Calculated properties

DFT-PBEsol gives SiZrN<sub>2</sub> (P4/mmm) a DOS near E<sub>F</sub> (about ±0.2 eV) of 0.417 states/eV per atom and a mean Fermi speed of 7.377 10⁵ m/s.
DFT-PBEsol gives Li<sub>7</sub>NbO<sub>6</sub> (R3) ((10-10) biaxial strain, ε = +1%) a harmonic mean of the directional hole effective masses of 1.216 m₀, an energy relative to the unstrained structure of 0.801 meV per atom and an average in-plane stress (tensile positive) of 1.809 GPa.
DFT-PBE predicts that ordered SrHf<sub>0.5</sub>Ti<sub>0.5</sub>O<sub>3</sub> (P4/mmm) (pressure: 6 GPa) has a volume change of -3.330 %.
PW91 predicts that a 2D slab of germanium(II) oxide has an ionization potential of 5.49 eV.
WC gives Hf3SnS8 (P2/m) a harmonic mean of the directional hole effective masses of 0.616 m₀.
DFT-PBE gives P<sub>2</sub>WO<sub>8</sub> (Pnnm) (remark: doubtful) a harmonic mean of the directional hole effective masses of 4.410 m₀.
DFT-PBEsol predicts that ordered Cs<sub>0.5</sub>Rb<sub>0.5</sub>PbI<sub>3</sub> (P4/mmm) has a D<sub>calc</sub> of 4.765 g/cm3, a mean NN distance of 3.375 Å, a lattice parameter a of 6.227 Å, a cell parameter along the c axis of 12.53 Å and an average of the 2 shortest interatomic distances from the I site of 3.120 Å.
DFT-PBE gives Y<sub>2</sub>Co<sub>3</sub>Al<sub>9</sub> (Cmcm) a formation enthalpy of -0.56 eV/atom.